Calculated properties

Formula & Symmetry & System & Theory & Remark & Result \\
\hline
ordered Cs$_{0.5}$K$_{0.5}$O$_4$Br$_{0.5}$Cl$_{0.5}$ & R3m, #160 & - & HSE06 & - & density 3.066 g/cm³; mean distance to the nearest neighbour 1.789 Å; lattice constant a 5.946 Å; lattice constant c 22.04 Å; mean distance from Cl to its 4 nearest neighbours 1.433 Å \\
Ge9Si5 & Cm & neutral Si-on-Ge antisite (site 8 of 9), 42-atom cell, Si-rich & LDA & doubtful: it includes the strain energy of another functional's geometry & formation energy 0.07 eV \\
MgPdGa & I4mm, #107 & - & PBEsol & - & density of states within about 0.2 eV of the Fermi level 0.281 states/eV per atom; mean Fermi velocity 8.613 10⁵ m/s; shear modulus (Hill average) 41.34 GPa; Young's modulus (Hill average) 108.0 GPa; elastic constant C11 131.7 GPa; elastic constant C12 104.1 GPa \\
Nb$_2$WMo$_8$ (110) surface & C2/m, #12 & thickness t = 9.3 Å & HSE06 & - & density of states within about 0.2 eV of the Fermi level 0.616 states/eV per atom \\
ZrFeGa5 & P4/mmm & neutral Ga vacancy (12-fold site), 28-atom cell & HSE06 & - & density of states within about 0.4 eV of the Fermi level 0.298 states/eV per atom \\
Hf2Ta2GaSi & C2 & - & HSE06 & - & density of states within about 0.4 eV of the Fermi level 0.382 states/eV per atom; energy of mixing from HfTaGa and HfTaSi in the Ima2 structure -1.790 meV/atom \\
In$_2$Al$_2$NAs$_3$ & Amm2, #38 & substitutional Cd impurity at the In site (CdIn) (next to 2 As and 2 N), doped with 12.5% cadmium & SOGGA & - & density of states within about 0.4 eV of the Fermi level 0.258 states/eV per atom \\
Ag2HgGeS2Se2 & Fmm2 & - & PBEsol & - & formation energy -0.20 eV/atom \\
CrBr$_2$ (001) surface & P4$_2$/mnm, #136 & thickness t = 3.7 Å & vdW-DF-cx & - & magnetic moment 1.33 μB/atom \\
ordered In$_{0.25}$Ga$_{0.75}$ & - & (100) film, approximately 8 Å in thickness, {110}-oriented with respect to the parent tetragonal axes & HSE06 & - & work function 4.17 eV \\
MnSnSb2O8 & Cmmm & (010) surface, 10.2 Å film & PBEsol & not the ground state & surface energy 0.61 J/m2 \\
AuAg$_6$Zn$_2$ & - & (110) film, ~11 Å thick, indexed on the ordered crystal's axes, outermost Ag replaced by Cu & PBEsol & - & density of states within about 0.2 eV of the Fermi level 0.267 states/eV per atom \\
CaFe4Sb12 & Im-3 & Si substituting for Sb, 1 in 24 & PBEsol+DMFT & - & largest lasting moment of a d shell in the paramagnet 0.832 μB; largest instantaneous moment of a d shell 1.815 μB \\
TaVSi$_2$As$_2$ & P4mm, #99 & - & r2SCAN+SOC & - & density of states within about 0.4 eV of the Fermi level 0.247 states/eV per atom \\
ordered AlP$_{0.6}$As$_{0.4}$ & Cm, #8 & - & HSE06 & - & formation energy -0.69 eV/atom \\
ordered HfSe$_{0.5}$Te$_{1.5}$ & Pm, #6 & sheet, 1-layer-thick film & r2SCAN+D3(BJ) & - & formation energy -1.03 eV/atom \\
Y$_3$PdAl$_3$Si$_2$ (10-10) surface & P-62m, #189 & thickness t = 5.9 Å & mBEEF & - & density of states within about 0.2 eV of the Fermi level 0.338 states/eV per atom \\
ordered Zr$_{0.8}$Ti$_{0.2}$Zn (110) surface & P4/mmm, #123 & thickness t = 9.2 Å & LDA & doubtful: it includes the strain energy of another functional's geometry & surface energy 2.04 J/m2 \\
La$_2$Au$_2$Al & P4/mbm, #127 & neutral Al vacancy (VAl), relative to the pure elements, supercell of 30 atoms & r2SCAN & - & formation energy 1.17 eV \\
NaCl-type ScSe & - & substitutional Re impurity at the Sc site (ReSc), doped with 25% rhenium & LDA & - & density of states within about 0.4 eV of the Fermi level 0.548 states/eV per atom \\
Ba$_2$LaHfO$_6$ & C2/m, #12 & neutral Hf self-interstitial (Hf$_{i}$), supercell of 30 atoms & HISS & doubtful: the average over energy may be far from the value at the Fermi level itself, and can even change the other way & density of states within about 0.4 eV of the Fermi level 0.086 states/eV per atom \\
NbMo$_5$ (010) surface & C2/m, #12 & thickness t = 8.9 Å & PET-OMAD-S (machine-learned potential) & - & surface energy 2.90 J/m2 \\
Al2PAs & P3m1 & Si substituting for Al (site 5 of 8), 1 in 32 & r2SCAN+rVV10 & doubtful: the moment doesn't fit the electron count, so bands are partly filled on this k-mesh & computed widest gap near the Fermi level 0.863 eV; computed gap between filled and empty levels 0.000 eV \\
ZrW$_2$CrMo$_2$N$_6$ & P312, #149 & - & MS-PBEl & - & formation energy -0.33 eV/atom \\
Sr$_4$TiCoO$_8$ & Cmmm, #65 & substitutional N impurity at the O site (NO) (next to 1 Co), 1/16 substitution & r2SCAN+rVV10 & - & net spin moment of the cell 3 μB; largest spin moment on one atom 0.887 μB \\
Fe$_3$Co$_2$Ni$_7$ (001) surface & C2, #5 & thickness t = 18.1 Å & MEAM (force field) & - & surface energy 1.92 J/m2 \\
TaNiCuZn & F-43m, #216 & - & HSE06 & - & density of states within about 0.4 eV of the Fermi level 0.308 states/eV per atom \\
CaIrCoSi$_2$ (100) surface & I-4m2, #119 & thickness t = 4.0 Å & PBEsol+SOC & - & surface energy 1.94 J/m2 \\
NaSr$_4$B$_3$N$_6$ & Im-3m, #229 & neutral Sr vacancy (VSr), relative to the pure elements, supercell of 28 atoms & PET-OMat-S (machine-learned potential) & - & formation energy 5.55 eV \\
chalcopyrite AgAlTe$_2$ & - & substitutional Fe impurity at the Al site (FeAl), doped with 25% iron & TM & - & net spin moment of the cell 5 μB; largest spin moment on one atom 3.456 μB \\
B2 TiRu & Pm-3m & - & r2SCAN-L & - & density of states within about 0.4 eV of the Fermi level 0.286 states/eV per atom \\
ordered Cs$_{0.5}$Li$_{0.5}$Cl & P4/nmm, #129 & substitutional Te impurity at the Cl site (TeCl) (6-fold site), 1/16 substitution & HSE06 & - & computed widest gap near the Fermi level 3.763 eV; computed gap between filled and empty levels 0.551 eV; net spin moment of the cell 1 μB; largest spin moment on one atom 0.584 μB \\